A substitutional magnesium impurity at the zirconium site next to a substitutional tantalum impurity at the zirconium site in monoclinic zirconia [P2_1/c] (charge -2, spin 1/2, about C1 symmetry, nucleus: Zr with 7 O at 2.07 to 2.26 Å, 3.47 Å from the atom with the most spin) was studied in DD-PBE0 on HSE06 geometries (remark: not checked against measurements), where its ⁹¹Zr nuclear quadrupole coupling constant (NQCC) equals -20.5 MHz.